First-principles data

| Crystal | Space group | Case | Method | Remark | Result |
|---|---|---|---|---|---|
| Cr1 Cu1 O2 | Cmcm, orthorhombic | V_Cu⁰ center, calculated in a cell of 32 atoms | DFT (PBEsol) | - | mean radial shift ⟨Δr⟩ of the defect's first neighbours (negative if inward) 0.062 Å; max. displacement of host atoms 0.065 Å |
| NbCoAl5 | P4/mmm | neutral Nb-on-Co antisite, 28-atom cell | DFT (r2SCAN) | - | electronic density of states near the Fermi level (within about 0.4 eV) 0.485 states/eV per atom |
| (11-20)-oriented Au1 Ni1 Sb1 Sn1 surface | P3m1, trigonal | slab thickness = 10.3 Å | optB86b-vdW | doubtful: it includes the strain energy of another functional's geometry | surface energy γ 1.00 J m-2 |
| Fe1 Ni12 Pt3 | I4/mmm, tetragonal | Ni_Pt⁰ center (site 1 of 2), 32-atom supercell, referenced to the pure elements | MACE-MPA-0 (machine-learned potential) | - | E_f 0.37 eV |